crystal  space group  case  functional  remark  result
Co3Si  P63/mmc  Nb-on-Co substitution, 1 in 18  r2SCAN+rVV10  -  substitutional energy 0.04 eV
elpasolite K2NaCrF6  -  (110) surface plane, 8.8 Å film  DFT-LDA  -  ionisation energy 4.60 eV
ScSbSe3  -  Ge-on-Sb substitution in a sheet, 1 in 4  r2SCAN+rVV10  -  substitutional energy 0.41 eV
Sb2OS2  Cmc21  (110) surface, 3.7 Å film  HSE  -  electron affinity 3.85 eV
Mn3Co4Ga  I4/mmm  (100) surface plane, 4.0 Å film  GGA-PBEsol  -  DOS within ~0.2 eV of EF 1.499 states/eV per atom; spin polarization ratio near the Fermi energy -25.48 %; largest atomic spin magnetic moment 3.520 Bohr magnetons
Y5ScP2As3Sb  Cm  -  r2SCAN+SOC  -  DOS within ~0.4 eV of EF 0.101 states/eV per atom
Ba4PtO6  R-3c  neutral Ba interstitial, 44-atom cell  GW (G₀W₀@r2SCAN)  -  calculated max. energy gap near EF 2.371 eV; calculated energy gap between occupied and unoccupied states 2.371 eV
TiPt6Sn  P4/mmm  neutral Ti-on-Sn antisite defect, 32-atom cell  r²SCAN  -  mean outward displacement of first-shell atoms from the defect site -0.062 angstrom; largest displacement magnitude among host-lattice atoms 0.064 angstrom
TiMo5Pt2  P-4m2  -  HISS  -  DOS within ~0.4 eV of EF 0.754 states/eV per atom
MgPtPd2  P4/mmm  -  mBEEF  -  DOS within ~0.4 eV of EF 0.793 states/eV per atom
AgHg2AlSe4  I-42m  (100) surface plane, 15.0 Å film  DFT-LDA  doubtful: it includes the strain energy of another functional's geometry  specific surface energy 0.45 J/m2
CoCu  R-3m  Au-on-Cu substitution (next to 3 Co and 9 Cu), 25% Au  r2SCAN+rVV10  -  DOS within ~0.4 eV of EF 0.597 states/eV per atom; spin polarization ratio near the Fermi energy -54.96 %; total magnetic moment per cell 7.426 Bohr magnetons; largest atomic spin magnetic moment 1.994 Bohr magnetons
Ba5RhAu2  Pbam  (100) surface plane, 9.0 Å film  GGA-PBEsol  -  specific surface energy 0.31 J/m2
Sn2HfSiO6  R3  -  optB88-vdW  -  directionally averaged hole effective mass (harmonic mean) 0.478 m0
ordered In0.5Al1.5NAs  P3m1  (11-20) surface plane, 3.6 Å film  HSE12s  -  calculated bandgap 2.81 eV
RbNaIrF6  P312  -  DFT-LDA  -  largest atomic spin magnetic moment 0.668 Bohr magnetons
FePd2SeS  Ima2  -  HSE  -  DOS within ~0.4 eV of EF 0.257 states/eV per atom
MnSn2O2Cl2  C2/m  2D sheet, 1 layer  r2SCAN+rVV10  not the ground state  formation energy per atom -1.50 eV/atom
MgVO3  Cmcm  (010) surface, 20.3 Å film  MS1  -  net magnetic moment μ 0.20 μB per atom
ErPd2Sn  Fm-3m  (110) surface, 7.1 Å film  GGA-PBEsol  -  specific surface energy 1.05 J/m2
Ag3Cu  P-6m2  (11-20) surface plane, 5.6 Å film  GGA-PBEsol  -  specific surface energy 1.22 J/m2
PbSnSeTe  R-3m  P-on-Te substitution (next to 6 Sn), 1 in 8  HSE  doubtful: the cells may differ in a second way, such as a distortion that only some of them made, so their differences needn't come from the stated change  calculated max. energy gap near EF 0.255 eV
W2Ir9Pd  P4/mmm  neutral Ir-on-W antisite defect, 48-atom cell  r2SCAN+SOC  -  DOS within ~0.4 eV of EF 0.693 states/eV per atom
PdZnF6  R-3  (11-20) surface plane, 5.0 Å film  GGA-PBEsol  -  ionisation energy 8.43 eV
SrCo2Ga9  P6/mmm  Pd substituting for Co, 1 in 4  PBEsol+DMFT  -  largest persistent d-electron local moment in the paramagnet 0.091 Bohr magnetons; maximum instantaneous local moment of a d shell 1.355 Bohr magnetons
NaSc2BiO6  R3  neutral Na-on-Bi antisite defect, 40-atom cell  r²SCAN  -  calculated max. energy gap near EF 1.190 eV; calculated energy gap between occupied and unoccupied states 0.000 eV
Sr3Pd4Bi2Sb2  P-3m1  -  r²SCAN  -  DOS within ~0.4 eV of EF 0.328 states/eV per atom
Ti3Mo2Si3  Amm2  neutral vacant Ti site (8-fold site), 32-atom cell  HISS  -  DOS within ~0.4 eV of EF 0.464 states/eV per atom
TiPd4Au3  I4/mmm  neutral Au-on-Ti antisite defect, 32-atom cell  GGA-PBEsol  -  DOS within ~0.4 eV of EF 0.486 states/eV per atom
ordered W0.25Mo0.75Se1.5Te0.5  P-6m2  neutral Xe at an interstitial site, 36-atom cell, from the pure elements  OFR2  doubtful: it includes the strain energy of another functional's geometry  E_form 2.63 eV
HgZn5S3Se3  Pm  neutral vacant Se site (site 2 of 3), 24-atom cell, from the pure elements  HSE  doubtful: it includes the strain energy of another functional's geometry  E_form 3.84 eV
ordered Ga0.75Al0.25Se0.5S0.5  P3m1  neutral Ga-on-Se antisite defect (site 1 of 2), 32-atom cell  r2SCAN+D4  doubtful: the moment doesn't fit the electron count, so bands are partly filled on this k-mesh  calculated energy gap between occupied and unoccupied states 0.000 eV